compound  case  theory  remark  result
the aqueous cleavage of the W-O bond of WO2(OH)-OWO2OH (a cluster model of WO3) by acetic acid  3 further explicit waters, etchant at 1 mol/L, a path on which the metal first binds the new group  LC-ωPBE-D3(BJ)/SMD//B3LYP-D4  this method missed its lab check; rough, as its top isn't a saddle; the metal has fewer neighbors than in many solids, so may react far more easily than its film; the metal may hold too few waters; ωB97M-V's barriers on metals are below measured ones; forms with a further bridge, which can be much lower, were left out  Gibbs free energy barrier at 25 °C (largest rise from the reactants or any preceding minimum) 52.7 kJ mol⁻¹; lg(k/s⁻¹) per bond from Eyring theory at 25 °C and c(etchant) = 1 mol/L 3.6
breaking of the Y-O bond in a cluster model of Y$_2$O$_3$, YF$_2$(H$_2$O)-OY(OH)$_2$(H$_2$O), on reaction with HCl in the aqueous phase  extra explicit H2O: 3, etchant: 1 mol/L, preassociated, pathway: metal binds incoming ligand first  ωB97M-V/SMD//B3LYP-D4  this method missed its lab check; rough, as its top isn't a saddle; the metal has fewer neighbors than in many solids, so may react far more easily than its film; the metal may hold too few waters; ωB97M-V's barriers on metals are below measured ones; forms with a further bridge, which can be much lower, were left out  Gibbs free energy barrier at 25 °C (largest rise from the reactants or any preceding minimum) 46.9 kJ mol⁻¹; log10 of the Eyring rate constant per bond (s⁻¹) at 25 °C and 1 M preassociated etchant 4.6
Si(OH)$_3$–OSiH$_3$ + H2O (aqueous Si–O cleavage, SiO$_2$ cluster model)  no further explicit waters, etchant at 1 mol/L, associative path  PBE0-D3(BJ)/SMD//B3LYP-D4  this method missed its lab check  Gibbs free energy barrier at 25 °C (largest rise from the reactants or any preceding minimum) 139.4 kJ mol⁻¹; log₁₀(k$_{TST}$/s⁻¹) per bond (pure H₂O, 25 °C) -11.6
aqueous Si(OH)$_3$-NHBH$_2$ + OH⁻ reaction (Si–N cleavage, SiBN cluster model)  microsolvated by 3 extra waters, 1 mol/L etchant, associative route  ωB97M-V/C-PCM//B3LYP-D4  this method missed its lab check; ωB97M-V's Si-N barriers are far below those from measured etch rates  Gibbs free energy barrier at 25 °C (largest rise from the reactants or any preceding minimum) 63.7 kJ mol⁻¹; lg(k/s⁻¹) per bond from Eyring theory at 25 °C and c(etchant) = 1 mol/L 1.6
the aqueous cleavage of the Ge-O bond of GeF3-OGe(OH)3 (a cluster model of GeO2) by HF2⁻  3 further explicit waters, etchant at 1 mol/L, an alternative to the lowest path found, associative path  ωB97M-V/C-PCM//B3LYP-D4  this method missed its lab check; rough, as a constrained structure stands in for a saddle  Gibbs free energy barrier at 25 °C (largest rise from the reactants or any preceding minimum) 45.8 kJ mol⁻¹
aqueous cleavage of the Si-N bond of Si(NH2)3-NHSiH3 (a cluster model of silicon nitride) by water (helped by acetic acid)  microsolvated by 3 extra waters, 1 mol/L etchant, associative route  LC-ωPBE-D3(BJ)/SMD//B3LYP-D4  this method missed its lab check; ωB97M-V's Si-N barriers are far below those from measured etch rates  Gibbs free energy barrier at 25 °C (largest rise from the reactants or any preceding minimum) 25.9 kJ mol⁻¹; lg(k/s⁻¹) per bond from Eyring theory at 25 °C and c(etchant) = 1 mol/L 8.3
cleavage of the Si–O bond in Si(CH$_3$)(OH)$_2$-OSiH$_3$, a molecular model of low-k organosilicate glass, by the F⁻ ion in water  microsolvated by 3 extra waters, 1 mol/L etchant, associative route  LC-ωPBE-D3(BJ)/SMD//B3LYP-D4  this method missed its lab check  Gibbs free energy barrier at 25 °C (largest rise from the reactants or any preceding minimum) 74.8 kJ mol⁻¹; lg(k/s⁻¹) per bond from Eyring theory at 25 °C and c(etchant) = 1 mol/L -0.3
attack by two HF(aq) on the SiN_x model cluster SiF$_3$-N(SiH$_3$)$_2$ with rupture of the Si–N bond  explicit solvation by 3 extra waters, 1 molar etchant in preassociated form, associative channel  ωB97M-V/C-PCM//B3LYP-D4  this method missed its lab check; ωB97M-V's Si-N barriers are far below those from measured etch rates  Gibbs free energy barrier at 25 °C (largest rise from the reactants or any preceding minimum) 51.4 kJ mol⁻¹; log10 of the Eyring rate constant per bond (s⁻¹) at 25 °C and 1 M preassociated etchant 3.8
aqueous-phase Ge-Ge bond-breaking reaction of HF with GeH(GeH$_3$)(SiH$_3$)-GeH$_3$ (a model compound for SiGe)  explicit solvation by 3 extra waters, 1 molar etchant, direct channel, not via an adduct  ωB97M-V/SMD//B3LYP-D4  this method missed its lab check; ωB97M-V's barriers for Ge and SiGe are far above those from measured etch rates  Gibbs free energy barrier at 25 °C (largest rise from the reactants or any preceding minimum) 165.1 kJ mol⁻¹; lg(k/s⁻¹) per bond from Eyring theory at 25 °C and c(etchant) = 1 mol/L -16.1; log k$_2$ (Eyring, per bond, k$_2$ in M⁻¹ s⁻¹, 25 °C, infinite dilution) -16.1
the aqueous cleavage of the Si-H bond of Si(OH)3-H by water  3 further explicit waters, in pure water, associative path  DLPNO-CCSD(T)/CBS//B3LYP-D4 plus ωB97M-V/SMD solvation  this method missed its lab check  Gibbs free energy barrier at 25 °C (largest rise from the reactants or any preceding minimum) 114.4 kJ mol⁻¹; log₁₀(k$_{TST}$/s⁻¹) per bond (pure H₂O, 25 °C) -7.2
reaction of the silicon oxynitride model cluster Si(NH$_2$)$_2$(OH)-OSiH$_3$ with H$_3$PO$_4$ in water to break the Si–O bond  explicit solvation by 3 further H2O, 1 mol dm⁻³ etchant, associative mechanism as an alternative to the lowest route found  ωB97M-V/SMD//B3LYP-D4  this method missed its lab check  Gibbs free energy barrier at 25 °C (largest rise from the reactants or any preceding minimum) 77.8 kJ mol⁻¹
breaking of the Si-O bond in a cluster model of SiO$_2$, Si(OSiH$_3$)$_2$(OH)-OSiH$_3$, on reaction with H$_2$SO$_4$ in the aqueous phase  explicit solvation by 3 extra waters, 1 molar etchant in preassociated form, associative channel  ωB97M-V/SMD//B3LYP-D4  this method missed its lab check  Gibbs free energy barrier at 25 °C (largest rise from the reactants or any preceding minimum) 68.5 kJ mol⁻¹; log10 of the Eyring rate constant per bond (s⁻¹) at 25 °C and 1 M preassociated etchant 0.8
cleavage of the Si–C bond in SiF$_3$-CH$_3$, a molecular model of low-k organosilicate glass, by the F⁻ ion in water  no further explicit waters, etchant at 1 mol/L, associative path  ωB97M-V/C-PCM//B3LYP-D4  this method missed its lab check; rough, as its top isn't a saddle; B3LYP-D4 and ωB97M-V disagree, so the saddle may be misplaced; with so few waters the separated reactants lie too high, so the etchant seems too reactive  Gibbs free energy barrier at 25 °C (largest rise from the reactants or any preceding minimum) 247.1 kJ mol⁻¹; lg(k/s⁻¹) per bond from Eyring theory at 25 °C and c(etchant) = 1 mol/L -30.5
aqueous Ge–H oxidation reaction between CH3C(O)OOH and the Ge(GeH$_3$)$_2$(OH)-H cluster model of Ge  concerted oxidation with 3 additional explicit waters, etchant concentration 1 mol L⁻¹  LC-ωPBE-D3(BJ)/SMD//B3LYP-D4  this method missed its lab check; B3LYP-D4 and ωB97M-V disagree, so the saddle may be misplaced; ωB97M-V's barriers for Ge and SiGe are far above those from measured etch rates  Gibbs free energy barrier at 25 °C (largest rise from the reactants or any preceding minimum) 133.0 kJ mol⁻¹; lg(k/s⁻¹) per bond from Eyring theory at 25 °C and c(etchant) = 1 mol/L -10.5
reaction of SiF$_3$-OPO(OH)$_2$ (phosphosilicate glass model cluster) with OH⁻ in water to break the Si–O bond  microsolvated by 3 extra waters, 1 mol/L etchant, associative route  LC-ωPBE-D3(BJ)/SMD//B3LYP-D4  this method missed its lab check  Gibbs free energy barrier at 25 °C (largest rise from the reactants or any preceding minimum) 32.7 kJ mol⁻¹; lg(k/s⁻¹) per bond from Eyring theory at 25 °C and c(etchant) = 1 mol/L 7.1
aqueous oxidation of the Si-Si bond of SiH2(OH)-SiH2CH3 (a cluster model of carbon-doped silicon) by H2O2  microsolvated by 3 additional H2O, c(etchant) = 1 mol/L, oxidation in multiple steps  r²SCAN-D4/SMD//B3LYP-D4  this method missed its lab check  Gibbs free energy barrier at 25 °C (largest rise from the reactants or any preceding minimum) 67.9 kJ mol⁻¹; lg(k/s⁻¹) per bond from Eyring theory at 25 °C and c(etchant) = 1 mol/L 0.9